Simulation summary

FeNa₄O₃ [Cc, No. 9]
functional: HSE06 hybrid DFT
sizes of the largest moments within atomic spheres (Fe): 3.31 μB
sizes of the largest moments within atomic spheres (O): 0.14 μB

Al₂Au₆Pd [C2/m, No. 12]
functional: r2SCAN meta-GGA
theoretical band gap with spin-orbit coupling: 0.00 eV

Y2Sc2CSb2 [I4/mmm]
functional: r2SCAN meta-GGA
wavelength (dip in reflectance): 600 nm
reflectance (dip in reflectance): 32 %

TaAlCa₂O₆ [I4/m, No. 87]
functional: r2SCAN meta-GGA
density: 5.75 g/cm³

InNi₁₂Mn₃ [P4/mmm, No. 123]
functional: r2SCAN meta-GGA
net magnetic moment: 1.10 μB/atom

Bi₂PdTi₆ [P-62m, No. 189]
functional: r2SCAN meta-GGA
plasma frequency: 1.62 eV
rms Fermi velocity: 1.72 ×10⁵ m/s
resistivity times mean free path: 36.1 ×10⁻¹⁶ Ω m²
lowest plasma frequency: 0.96 eV
highest plasma frequency: 2.45 eV
resistivity times mean free path along best axis: 16.2 ×10⁻¹⁶ Ω m²

Pd₂FeTi [P4/mmm, No. 123]
functional: r2SCAN meta-GGA
magnetisation: 0.37 T
spin polarisation at Fermi level: -86 %

CoGeB₂O₆ [R-3, No. 148]
functional: r²SCAN+U
electron mass (in the ab plane): 22 m_e